First-principles data

Calculations on a complex of a Be interstitial and a Li dopant on a Ga site (Be_i–Li_Ga) in wurtzite GaN [P63mc, no. 186] (charge +1, spin 1/2, about Cs symmetry, nucleus: Ga with 4 N at 1.94 to 1.95 Å, 3.49 Å from the atom with the most spin) with PBEsol on HSE06 geometries (remark: the isotropic part lacks core polarization) yield a Fermi contact term for ⁶⁹Ga of -15.9 MHz and a Ga-69 dipolar hyperfine constant A_dip (A∥ = A_iso + 2A_dip) of 0.68 MHz.